{"formula": "amorphous InGaZnO4", "case": "O atom (bonded to 1 In and 2 Ga at 1.83 to 2.24 Å), defect-free, quenched sample 1", "xc": "r2SCAN", "remark": "such values missed their lab check; a learned potential made the glass", "¹⁷O quadrupole coupling constant (C_Q) [MHz]": 5.63, "ηQ": 0.26}